Within DFT (PBEsol), BaSr3Sn4O12 [P-42m, tetragonal] (remark: doubtful: it includes the strain energy of another functional's geometry) is found to have an energy of mixing from SrSnO3 and BaSnO3 in the I4/mcm structure of 6.952 meV/atom.